Computed values

Task: estimate the hybrid DFT (HSE06) result for a F_i center in monoclinic tungsten trioxide (#14) (remark: a lower state may be missing; the guest may have taken a host atom's site; this method missed its lab check).
Answer: max. stable charge state q 3 e

Q: What does r2SCAN-D4//ωB97X-D3(BJ) give for the gas-phase dissociation IrF2Cl → IrFCl + F (remark: not checked against measurements)?
A: The bond dissociation energy at 0 K is 3.55 eV.

Task: estimate the DFT (r2SCAN) result for a Pt vacancy in a stack of monoclinic HfO2(010) between Pt(111) electrodes (in the electrode's outer plane at interface 1, at a site bonded to 1 O + 9 Pt, 9.4×10¹³ per cm²) (remark: one site in one model; only its sign was checked against measurements).
Answer: electron barrier shift (positive for an increase in effective work function) 0.06 eV

Task: estimate the rev-vdW-DF2//r2SCAN+rVV10 result for the reaction C4H7O* + H2O → butanal + OH* at a full inhibitor layer of butanal (bound by butanal → C4H7O* + ½ H2; 5.9 per nm²) on bare Mo(110) (1.54 nm² cell) (remark: r2SCAN+rVV10 missed its lab check on layers' densities and losses; the reference surface relaxed to a lower form).
Answer: energy change of reaction from isolated reactants to adsorbed products -0.55 eV, ΔE_r for non-interacting reactants going to non-interacting products 0.05 eV, reaction energy including product desorption, relative to the separated reactants, with the surface annealed -0.02 eV and energy required to desorb the gaseous product 0.60 eV

Q: What does optB88-vdW//r2SCAN+rVV10 give for MoO2Cl2 adsorbed on a full inhibitor layer of CF3C2H4SH (bound by CF3C2H4SH + NH2* → C3H4SF3* + NH3; 3.4 per nm²) on non-crystalline Si3N4 with 4.3 surface NH2 and 4.3 surface NH per square nanometer (1.16 nm² cell) (remark: not checked against measurements; one patch of a glass that a learned potential made; the slab has a lower form)?
A: The molecular ΔE_ads (negative for binding) is -0.64 eV.

Task: estimate the HSE06 on r2SCAN geometries result for a Zn atom (bonded to 4 O and 1 H; to 4 O without the defect; 2.16 Å from the defect) at interstitial H (charge -1; as H on metal; nearest metals Ga at 1.7 Å, In at 1.9 Å, Zn at 2.2 Å, Ga at 3.0 Å and In at 3.4 Å) in amorphous multicomponent oxide with In, Ga and Zn cations in a mole ratio of 3:1:2 (remark: such values missed their lab check; a learned potential made the glass; the structure isn't a minimum in HSE06; usually not the lowest form at this charge).
Answer: ⁶⁷Zn quadrupole coupling constant (C_Q) 24.2 MHz

Q: What does DFT (LDA) give for layered hexagonal (held flat) GaN with Sc on 25% of the cation sites (clamped to the wurtzite phase's (0001) plane at +2% biaxial strain, one quasi-random Ga36Sc12N48 cell) (remark: the same calculation in HSE06 missed its lab check)?
A: The computed bandgap (counting any defect levels) is 1.99 eV.

Task: estimate the HSE06 + a hydrogenic model with r2SCAN's band mass result for a B_i center in cubic In4AsP3 (#215) (an ordered alloy) (remark: a lower state may be missing; this method missed its lab check).
Answer: (+/0) level relative to the valence band maximum 1.15 eV and (+/0) level's depth below the conduction band minimum 0.00 eV